Simulation summary

formula  case  functional  remark  result
hydrogenated amorphous silicon carbide (SiC:H) with 42% H (modelled as Si40C44H60)  reaction Si-H + CH3OH → Si-OCH3 + H2 of one molecule with one Si-H bond, at one 1.48 Å bond picked as typical, with the attacked Si bonded to 1 H, 1 C and 2 Si, and the leaving H to 1 Si  PBE0-D3(BJ) on r2SCAN+rVV10 geometries  the glass is a bond-switching model  calculated supercell bandgap at the Γ point prior to insertion of the molecule 4.57 eV; calculated E<sub>g</sub>(Γ) of the cell in the reactant complex 4.60 eV; calculated transition-state band gap at Γ 4.17 eV; calculated Γ-point electronic gap of the cell in the reaction's final state 4.42 eV
a-InGaZnO<sub>4</sub>  reaction In-O + HBr → In-Br + H-O of one molecule with one In-O bond, one site picked for a low TS, d(In–O) = 2.09 Å, CN(attacked In) = 5 O, CN(leaving O) = 1 Zn + 2 In, angles to the bond at O = 93°, 132°  PBE0-D3(BJ) on r2SCAN+rVV10 geometries  a learned potential made the glass; the molecule falls apart with no barrier  calculated Γ-point electronic gap of the cell in the reaction's final state 3.05 eV
a-WO<sub>3</sub>  reaction W-O + H2O → W-OH + H-O of one molecule with one W-O bond, attack on W bonded to 6 O, cleaving one typical 1.94 Å bond to O that bridges 2 W at 121°  PBE0-D3(BJ) on r2SCAN+rVV10 geometries  a learned potential made the glass; its cells are open ones, with large voids  calculated supercell bandgap at the Γ point prior to insertion of the molecule 4.34 eV; calculated E<sub>g</sub>(Γ) of the cell in the reactant complex 4.33 eV; calculated Γ-point electronic gap of the cell in the reaction's final state 4.51 eV
a-La<sub>2</sub>Si<sub>2</sub>O<sub>7</sub>  reaction Si-O + HF → Si-F + H-O of one molecule with one Si-O bond, at one 1.61 Å bond between the attacked Si (bonded to 4 O) and the leaving O (bonded to 1 Si and 2 La, at 121° and 125° to the bond), selected for its low transition state  PBE0-D3(BJ) on r2SCAN+rVV10 geometries  a learned potential made the glass  calculated supercell bandgap at the Γ point prior to insertion of the molecule 6.96 eV; calculated E<sub>g</sub>(Γ) of the cell in the reactant complex 7.03 eV
a-HfAl<sub>2</sub>O<sub>5</sub>  reaction Hf-O + NH3 → Hf-NH2 + H-O of one molecule with one Hf-O bond, single site chosen for a low-energy product: bond length 1.96 Å, Hf under attack with 6 O neighbors, departing O with 2 Hf neighbors and a bond angle of 139°  PBE0-D3(BJ) on r2SCAN+rVV10 geometries  a learned potential made the glass; leaves out any barrier to the bond's final parting  calculated transition-state band gap at Γ 6.14 eV
SiOₓ (amorphous, x = 1.75, cell formula Si<sub>40</sub>O<sub>70</sub>)  reaction Si-Si + HBr → Si-Br + H-Si of one molecule with one Si-Si bond, attack on Si bonded to 3 O and 1 Si at one representative 2.35 Å bond, displacing Si bonded to 3 O and 1 Si at 106°, 109° and 117° to the breaking bond  PBE0-D3(BJ) on r2SCAN+rVV10 geometries  the glass is a bond-switching model  calculated supercell bandgap at the Γ point prior to insertion of the molecule 6.54 eV; calculated E<sub>g</sub>(Γ) of the cell in the reactant complex 6.52 eV; calculated transition-state band gap at Γ 5.88 eV; calculated Γ-point electronic gap of the cell in the reaction's final state 6.14 eV
SiN:H (Si-rich, amorphous, H content 13 at.%, model Si<sub>52</sub>N<sub>56</sub>H<sub>16</sub>)  reaction Si-N + HCl → Si-Cl + H-N of one molecule with one Si-N bond, one site selected for a low TS, d(Si–N) = 1.78 Å, neighbors: 3 N + 1 Si (attacked Si), 3 Si (leaving N), ∠Si–N–Si = 103°, 113° from this bond  PBE0-D3(BJ) on r2SCAN+rVV10 geometries  the glass is a bond-switching model; the attacked bond doesn't fully break  calculated transition-state band gap at Γ 3.95 eV; calculated Γ-point electronic gap of the cell in the reaction's final state 3.94 eV
a-Y<sub>2</sub>O<sub>3</sub>  reaction Y-O + HCl → Y-Cl + H-O of one molecule with one Y-O bond, for one 2.23 Å Y–O linkage taken as typical, its attacked Y having 6 bonds to O and its outgoing O bridging 4 Y at 104°, 110° and 115° to the linkage  PBE0-D3(BJ) on r2SCAN+rVV10 geometries  a learned potential made the glass; the molecule falls apart with no barrier; the attacked bond doesn't fully break  calculated Γ-point electronic gap of the cell in the reaction's final state 6.20 eV
a-As<sub>2</sub>Se<sub>3</sub>  reaction As-As + HF → As-F + H-As of one molecule with one As-As bond, bond length 2.52 Å at one typical site, As under attack bonded to 2 Se and 1 As, leaving As to 2 Se and 1 As, inclined 93° and 106° to the bond  PBE0-D3(BJ) on r2SCAN+rVV10 geometries  a learned potential made the glass; the highest of 3 saddles; a higher saddle may lie on the way  calculated transition-state band gap at Γ 2.54 eV
amorphous MgSiO3  reaction Si-O + HCl → Si-Cl + H-O of one molecule with one Si-O bond, at one 1.55 Å bond picked for a low transition state, with the attacked Si bonded to 4 O, and the leaving O to 1 Si and 1 Mg at an angle of 151° to the bond  r2SCAN+rVV10  a learned potential made the glass; the molecule falls apart with no barrier; the attacked bond doesn't fully break  calculated Γ-point electronic gap of the cell in the reaction's final state 4.17 eV
a-Si:H with C_H = 10 at.% (simulation cell: H<sub>12</sub>Si<sub>108</sub>)  reaction Si-H + HCl → Si-Cl + H2 of one molecule with one Si-H bond, at a 1.5 Å bond chosen as representative, where the Si under attack has one H neighbor at 1.50 Å and three Si at 2.38, 2.39 and 2.41 Å, and the leaving H is bound to 1 Si  PBE0-D3(BJ) on r2SCAN+rVV10 geometries  a learned potential made the glass  calculated supercell bandgap at the Γ point prior to insertion of the molecule 2.23 eV; calculated E<sub>g</sub>(Γ) of the cell in the reactant complex 2.24 eV; calculated transition-state band gap at Γ 2.27 eV; calculated Γ-point electronic gap of the cell in the reaction's final state 2.24 eV
amorphous Al2SiO5  reaction Al-O + H2 → Al-H + H-O of one molecule with one Al-O bond, at one 1.74 Å bond picked as typical, with the attacked Al bonded to 4 O, and the leaving O to 3 Al at angles of 100° and 129° to the bond  PBE0-D3(BJ) on r2SCAN+rVV10 geometries  a learned potential made the glass; the attacked bond doesn't fully break; a higher saddle may lie on the way  calculated transition-state band gap at Γ 6.19 eV
a-Ta<sub>3</sub>N<sub>5</sub>  reaction Ta-N + NH3 → Ta-NH2 + H-N of one molecule with one Ta-N bond, for one 2.06 Å Ta–N linkage taken as typical, its attacked Ta having 5 bonds to N and its outgoing N bridging 4 Ta at 100°, 112° and 134° to the linkage  PBE0-D3(BJ) on r2SCAN+rVV10 geometries  a learned potential made the glass  calculated supercell bandgap at the Γ point prior to insertion of the molecule 3.08 eV; calculated E<sub>g</sub>(Γ) of the cell in the reactant complex 3.02 eV